Task: estimate the OFR2 result for AlGa2In (space group P4/mmm).
Answer: density of states within about 0.2 eV of the Fermi level 0.433 states/eV per atom

Q: What does PBEsol give for Cu3Hf3In2Mg3Zn (space group Imm2)?
A: The energy of formation is -0.1 eV per atom.

Q: What does PBEsol give for Al2InN3 (space group P3m1) (remark: doubtful)?
A: The static permittivity is 10.

Q: What does r²SCAN give for SrIn2Ag3 (space group P6/mmm)?
A: The resistivity from phonons at 300 K (in the basal plane) is 40.09 μΩ cm, the resistivity from phonons at 300 K (along c) is 20.25 μΩ cm, the electron-phonon coupling constant λ is 0.733 and the electrons' mean free path at 300 K is 5.422 nm.